Formula; Symmetry; System; Method; Remark; Result
barium aluminum telluride (BaAl2Te4); P4/nbm; Cs_{Ba} center, substituted fraction x = 1/4; LDA; -; "calculated max. energy gap near EF 1.715 eV; calculated energy separation between the highest filled and lowest empty states 0.000 eV"
strontium lanthanum tin oxide (SrLa2SnO6); P2_1/c; (001) slab, 9.0 Å slab; r²SCAN+D3(BJ); -; EA 2.73 eV
Rb2PdF3Br; Amm2; -; PBEsol; -; enthalpy of formation -1.94 eV per atom
sodium silver thallium chloride (Na2AgTlCl6); R3; Pb_{Tl} center, substituted fraction x = 1/4; r²SCAN+rVV10; doubtful; "net μ_spin per cell 0.000 μB; maximum spin magnetic moment on a single atom 0.000 μB"
cesium lead bismuth chloride (CsPbBiCl6); P312; (11-20) slab, 3.7 Å slab; HSE06; -; surface energy per unit area 0.16 J/m²
K2SrZn2Se2S2; Cm; -; HSE06; -; average volume per atom 27.6 Å³ per atom
intermetallic CoNi2Al2(001) surface; I4/mmm; 21.5 Å slab; MACE-MPA-0 (machine-learned potential); -; surface energy per unit area 2.92 J/m²
BaMgSnAs2; Cmc21; (100) surface, 4.5 Å film; r²SCAN; -; calculated band gap 1.67 eV
calcium hafnium oxide (Ca2Hf3O8); C2/m; (100) slab, 10.5 Å slab; OFR2; -; IP 4.03 eV
CoCNO2H5Cl2; C2/c; neutral v_{Cl} center, 48-atom host supercell; HSE06; doubtful; calculated max. energy gap near EF 1.561 eV
Zr3Ti3Sn2Pb; P-62m; -; HSE06; -; average DOS within approximately ±0.4 eV of the Fermi level 0.479 states/eV per atom
intermetallic Co2Ag2Cu; -; (001) slab, thickness t ≈ 11 Å (ordered-cell indices), Ru substitution at the outermost Ag sites; HSE06; -; "average DOS within approximately ±0.2 eV of the Fermi level 0.409 states/eV per atom; near-EF spin polarization -39.80 %; maximum spin magnetic moment on a single atom 2.237 μB"